formula  space group  case  theory  remark  result
NH4BAsO4F  Cc  -  r2SCAN and r2SCAN+rVV10  signs depend on the cell's orientation  ionic part of the EO coefficient r$_{31}$ -1.40 pm/V; ionic part of the EO coefficient r$_{42}$ -0.90 pm/V; ionic part of the EO coefficient r$_{33}$ 1.50 pm/V; ionic part of the EO coefficient r$_{53}$ -0.79 pm/V; ionic part of the EO coefficient r$_{21}$ 0.39 pm/V; ionic part of the EO coefficient r$_{62}$ 0.25 pm/V
Li$_2$SrSiO$_4$  P3$_1$21  -  r2SCAN  -  refractive index n$_⊥$ for polarisation normal to c 1.680; n$_c$ 1.684
MgCdTeSe  Cc  -  r2SCAN+rVV10 and r2SCAN  signs depend on the cell's orientation  e11 coefficient 0.01 C/m2; e12 coefficient -0.05 C/m2; e13 coefficient -0.03 C/m2; e15 coefficient 0.18 C/m2; e24 coefficient -0.19 C/m2; e26 coefficient 0.01 C/m2
ordered In$_{0.25}$Al$_{0.75}$P  P$\bar{4}$3m  at 600 K  r2SCAN  -  median mean free path (MFP) of heat-conducting phonons 79 nm; median v$_g$ (heat carriers) 3.3 km s⁻¹; median phonon scattering time for heat-carrying modes 25 ps